DFT results

Compound, Space group, Functional, Result
IrSe2, "Pnma, No. 62", r2SCAN, 5d orbital population per Ir atom (occupied states) 7.7; occupied Ir 5d band centre relative to the VBM -3.36 eV; 4p orbital population per Se atom (occupied states) 4.2; occupied Se 4p band centre relative to the VBM -4.34 eV
Bi4V2O11, Cm, r2SCAN, 2p orbital population per O atom (occupied states) 4.9; occupied O 2p band centre relative to the VBM -2.51 eV
CsTlSiS3, "P-1, No. 2", r²SCAN+rVV10, 3p orbital population per S atom (occupied states) 4.8; occupied S 3p band centre relative to the VBM -2.07 eV
Au2SbTe2, P-3m1, r²SCAN+rVV10, 5s orbital population per Te atom (occupied states) 1.9; band center ε_5s − EF of occupied Te states -11.30 eV; 5p orbital population per Te atom (occupied states) 4.3; band center ε_5p − EF of occupied Te states -2.87 eV